{"formula": "GeSe2O6", "sg": "P2_1/c, #14", "case": "F atom occupying an O lattice site, 4e Wyckoff site, (x, y, z) = (0.29, 0.71, 0.59)", "xc": "r2SCAN with HSE06 band edges", "transition level above valence band (+1/0) [eV]": 2.69, "transition level below conduction band (+1/0) [eV]": 3.14, "transition level above valence band (0/-1) [eV]": 4.19, "transition level below conduction band (0/-1) [eV]": 1.64}